Simulation summary

Task: estimate the r²SCAN+rVV10 result for the surface with Miller indices (110) of Hf$_{0.5}$Zr$_{0.5}$O$_{2}$ in its monoclinic P21/c structure (bare, lowest termination found) (remark: not checked against measurements).
Answer: surface energy 1.81 J/m²